Computed values

PBEsol ΔSCF on r2SCAN geometries gives the (N_O–H_i) defect complex in alpha-Al2O3 in R-3c (charge 0, atom: Al with 5 O at 1.85 to 2.02 Å and 1 N at 1.88 Å, 1.9 Å from the defect) (remark: such values missed their lab check, which had only other elements) a change in aluminum 2p binding energy from its perfect-crystal value of -0.38 eV.

r2SCAN predicts that oxygen trapped by the aluminum vacancy in tetragonal TiAlN2 in I41/amd (O coordinated by 2 Al, 3 Ti and 1 N, host N displaced from its lattice sites) (remark: not checked against measurements; a site further from the vacancy may bind it more; the lone vacancy reconstructs, with one Ti atom moved from its own site to a site of Al) has a binding energy of interstitial oxygen to the vacancy excluding ZPE (positive for attraction) of -0.16 eV and a binding energy E_b between the vacancy and the O interstitial (zero-point vibrations included, positive if binding is favourable) of -0.17 eV.

r2SCAN+rVV10 gives SeEt2 adsorbed on α-cristobalite SiO2(101) with 4.9 single silanols per nm² (adsorbed as the whole molecule, 0.61 per square nanometre) (remark: this method missed its lab check) an E_ads (negative for stable adsorption) of -0.74 eV.

HISS gives a single H trapped at an O vacancy in amorphous Ga–Zn–O with an Ga:Zn cation ratio of 5:1 (averaged across sites) (remark: a learned potential made the glass; not checked against measurements) a H incorporation energy per atom in the vacancy, referenced to H2 gas, charge 0 when empty and +1 when filled, Fermi level at the CBM (negative is favorable) of 0.70 eV and a H incorporation energy per atom in the vacancy, referenced to H2 gas, charge +2 when empty and +1 when filled, Fermi level at the CBM (negative is favorable) of -1.56 eV.

r2SCAN predicts that an O atom (bonded to 1 In and 3 Zn; 2.21 Å from the defect) at interstitial H (charge +1; as a hydroxyl; nearest metals Zn at 2.4 Å, Zn at 2.6 Å, Zn at 2.6 Å, In at 2.7 Å and Zn at 2.8 Å) in amorphous InZnO_x (In/Zn = 1/2) (remark: not checked against measurements; a learned potential made the glass; without the cell's charged background, about 0.2 eV higher per unit of positive charge; with the core hole its sign may differ) has an initial-state chemical shift of the O 1s binding energy from its mean in the defect-free film of 0.28 eV and a change in the atom's initial-state O 1s binding energy on introducing the defect of 0.12 eV.

r2SCAN predicts that a freestanding 0.68-nm-thick (112)-oriented thin film of tetragonal NbAs in I41md (asymmetric slab of 6 atomic layers, Nb-terminated top surface, T = 300 K, transport along [11-1]) (remark: not checked against measurements; magnetic here, unlike the bulk, perhaps spuriously; functionals differ widely on its moments; gapped, so only thermal carriers conduct and the value is very unsure) has a G_ball/W of 0.377 G₀/nm, a G_ballistic/A of 0.0430 ×10¹⁵ S/m², a per-area ballistic conductance ratio (G/A)/(G/A)_bulk of 1.45, an electrical conductivity normalized to the bulk value for the same constant relaxation time of 0.869 and a majority-spin fraction of the ballistic conductance of 94 %.

r2SCAN predicts that an In atom (bonded to 5 O; to 6 O without the defect; 2.32 Å from the defect) at an O vacancy (charge 0; the missing O was bonded to 3 In and 1 Ga; nearest metals Ga at 1.8 Å, In at 2.0 Å, In at 2.3 Å, In at 2.6 Å and Ga at 3.6 Å) in a-InGaZnO4 (remark: such values missed their lab check, which had only other elements; a learned potential made the glass; it may ionize in a larger cell) has a ¹¹⁵In quadrupolar coupling constant C_Q of 264 MHz and a η_Q of 0.31.

PBE0-D3(BJ) on r2SCAN+rVV10 geometries gives the reaction Si-C + H2O → Si-OH + H-C of one molecule with one Si-C bond in amorphous silicon oxycarbide with 9% C and no H (modelled as Si42C10O64) (at one 1.98 Å bond picked for a low product, with the attacked Si bonded to 3 O and 1 C, and the leaving C to 4 Si at angles of 108°, 108° and 120° to the bond) (remark: barely checked against measurements; the glass is a bond-switching model; probably about 0.2 eV too low, to judge by coupled cluster on molecules; the highest of 3 saddles; a higher saddle may lie on the way) a TS energy (relative to the isolated molecule and bare glass) of 0.55 eV.

r2SCAN ΔSCF gives the (Ge_Si–P_Si) defect complex in beta-Si3N4 (charge -1, atom: P with 3 N at 1.73 to 1.77 Å, part of the defect) (remark: such values missed their lab check, which had only other elements) a P 2p core-level binding energy shift relative to substitutional P on the Si site in charge state +1 of -3.45 eV, an initial-state term of ΔE_B(P 2p) (reference: P on the Si site, defect charge +1) of -3.37 eV and a final-state component of the P 2p CLS (vs. P_Si with q = +1) of -0.08 eV.

scalar-relativistic r2SCAN gives an isolated pair of neutral K and Ir atoms (lowest electronic state found, spin-unrestricted) an expectation value of the S² operator with the atoms 1.3 Å apart of 0.00, an expectation value of the S² operator with the atoms 1.4 Å apart of 0.00, an expectation value of the S² operator with the atoms 1.5 Å apart of 0.00, an expectation value of the S² operator with the atoms 1.6 Å apart of 0.00, an expectation value of the S² operator with the atoms 1.8 Å apart of 0.00 and an expectation value of the S² operator with the atoms 2 Å apart of 2.02.

rev-vdW-DF2//r2SCAN+rVV10 gives bis(tert-butylimido)bis(dimethylamido)molybdenum adsorbed on a full inhibitor layer of bis(dimethylamino)dimethylsilane (bound by SiMe2(NMe2)2 → SiC4H12N* + C2H6N*; 1.1 per nm²), less one molecule per cell, on bare TiN(100) slab (simulation cell cross-section 1.78 nm²) (remark: not checked against measurements) a molecular adsorption energy, E(surface + molecule) − E(surface) − E(molecule) of -2.89 eV.

ωB97M-V//ωB97X-D3(BJ) predicts that the gas-phase dissociation B(vinyl)Cl2⁺ → B(vinyl)Cl⁺ + Cl (remark: not checked against measurements) has a dissociation energy (T = 0 K) of 1.70 eV.

r2SCAN + Boltzmann transport with a constant mean free path gives orthorhombic NbOsTe4 in Pmn21 (r2SCAN-relaxed structure, a < b < c) (remark: this method missed its lab check; without dispersion, so weakly bound layers or chains may lie too far apart; so anisotropic that a polycrystal's value can lie far from the mean) an ordinary R_H (B ∥ a, B → 0, 295 K) of 31.0 ×10⁻¹⁰ m³/C, an ordinary Hall coefficient for B ∥ b and ω_cτ ≪ 1 at 295 K (R_H < 0 for electrons) of 12.8 ×10⁻¹⁰ m³/C, an ordinary Hall resistivity per unit field ρ_H/B at 295 K for weak B along c (negative for electron-like conduction) of 15.3 ×10⁻¹⁰ m³/C and an ordinary Hall coefficient R_0 in the weak-field limit at 295 K, averaged over directions (negative for electron-like carriers) of 19.7 ×10⁻¹⁰ m³/C.

r2SCAN+rVV10 gives ZrCp(NMe2)3 adsorbed on bare Si(100), with buckled dimers (p(2×2)) (adsorbed as the whole molecule, 0.85 per square nanometre) (remark: this method missed its lab check; partly dissociated, with a bond stretched by over 18%) an E_ads (negative for stable adsorption) of -3.61 eV.

ωB97M(2)//PBE0-D3(BJ) predicts that the gas-phase reaction SiH2Br2 + NH3 → SiH2Br(NH2) + HBr has a 298 K reaction enthalpy of 23.8 kJ mol⁻¹.

HISS + transition-state theory with a kT/h prefactor gives an S vacancy near the interface of a-SiO2 on ML MoS2 (1.5 Å into the monolayer MoS2 from interface 1, total charge +1, reaction: H in the S vacancy → the vacancy + H on a nearby anion) (remark: one path at one site in one model; may include a change elsewhere in the stack; not checked against measurements) a log10 k_f (k_f in s⁻¹, ZPE-corrected) at 125 °C of -9.4, a log10 k_f (k_f in s⁻¹, ZPE-corrected) at 400 °C of -0.1, a log10(k_reverse [s⁻¹]) at 125 °C, incl. ZPE of -3.3 and a log10(k_reverse [s⁻¹]) at 400 °C, incl. ZPE of 3.6.